First-principles data

Task: estimate the SOGGA result for SnPbS4 in I422 (remark: doubtful: it includes the strain energy of another functional's geometry).
Answer: PbS2–SnS2 mixing energy (I4/mcm endmembers as reference) 2.770 meV per atom

Task: estimate the HSE06 result for tetragonal SnPb3S8 in P422 (remark: doubtful: it includes the strain energy of another functional's geometry).
Answer: PbS2–SnS2 mixing energy (I4/mcm endmembers as reference) 0.921 meV per atom